Calculated properties

At the RPBE on rescaled r²SCAN geometries level, a freestanding 1.19 nm thick membrane with (10-10) surface orientation, made of Os (space group P63/mmc) (10 atomic layers, both faces Os-terminated and cut 0.79 Å above the next layer, 300 K, current along [1-210]) (remark: not checked against measurements; functionals differ widely on its moments) shows a ballistic conductance per width (Fermi level shifted by -0.2 eV) of 18.2 G₀/nm, a ballistic conductance per width (Fermi level shifted by -0.1 eV) of 19.5 G₀/nm, a ballistic conductance per width (Fermi level shifted by +0.1 eV) of 19.3 G₀/nm and a ballistic conductance per width (Fermi level shifted by +0.2 eV) of 19.6 G₀/nm. According to RPBE on rescaled PBEsol geometries, a freestanding 0.43 nm thick membrane with (10-10) surface orientation, made of Co (space group P63/mmc) (4 atomic layers, both faces Co-terminated and cut 0.71 Å above the next layer, 300 K, current along [0001]) (remark: not checked against measurements) has a ballistic conductance per width of 6.70 G₀/nm, a ballistic conductance per cross-sectional area of 1.19 ×10¹⁵ S/m², a ratio to the bulk's ballistic conductance per area of 0.893, a ratio to the bulk's conductivity (at the same constant relaxation time) of 0.858 and a share of the ballistic conductance in the majority spin channel of 34 %.